First-principles data

ordered AlP₀.₅Sb₀.₅ (space group Pmn2₁, no. 31) / DFT-PBEsol / volume 24.5 A^3/atom
Hf₄TiCN₄ (space group I4/m, no. 87), neutral nitrogen self-interstitial, relative to the pure elements, supercell of 30 atoms / hybrid DFT (HSE06) (remark: doubtful: it includes the strain energy of another functional's geometry) / E_form 2.96 eV
CoIrSi₄ (space group P4/mmm, no. 123), substitutional platinum impurity at the iridium site, site fraction 1/4 / SevenNet-0 (machine-learned potential) / substitution energy 0.00 eV
Sr₂Fe₃O₃S₂ (space group Pbam, no. 55) / DFT (r2SCAN) / lattice parameter along the a axis 7.454 angstrom / lattice parameter b 10.09 angstrom / c-axis length 3.960 angstrom
Na₂ThF₆ (space group P3̄1m, no. 162), (112̄0) surface, film thickness 11.3 Å / r²SCAN+D3(BJ)-ATM+SOC / E_vac − E_CBM 1.54 eV
NbRh₄Al₅ (space group P4/mmm, no. 123) / PET-MAD-S 1.6 (machine-learned potential) / Hill shear modulus 97.33 GPa / modulus of elasticity (Hill average) 245.0 GPa / C11 297.3 GPa / C12 96.82 GPa / C13 116.5 GPa / C33 268.1 GPa
Ti₅O (space group C2/c, no. 15) / r²SCAN+rVV10 / density of states N(E) averaged over approximately EF ± 0.4 eV 0.753 states/eV per atom
RbC (space group Pnma), (010) surface, 11.7 Å film / DFT-PBEsol / average nearest-neighbor distance 2.145 angstrom / film thickness measured between the outermost atomic centers 10.42 angstrom / minimum nearest-neighbour distance 1.265 angstrom
chalcopyrite silver indium telluride, substitutional rhenium impurity at the silver site, site fraction 1/10 / DFT-PBEsol (remark: doubtful) / cell spin magnetic moment 0.203 Bohr magnetons / maximum spin magnetic moment on a single atom 0.080 Bohr magnetons
CaLaN4 (space group C2) / DFT (LDA) / density of states N(E) averaged over approximately EF ± 0.4 eV 0.434 states/eV per atom
Au₃Cu₂, (001) thin film, approximately 13 Å in thickness, {111}-oriented in the parent tetragonal frame, zinc in place of the outermost gold / hybrid DFT (HSE06) / theoretical band-gap energy 0.00 eV
MgCd₃Zn₂Te₄S₂ (space group Cm, no. 8) / PET-OMat-S (machine-learned potential) / aggregate shear-wave velocity VS 1.820 km s⁻¹ / ΘD (elastic) 195.4 K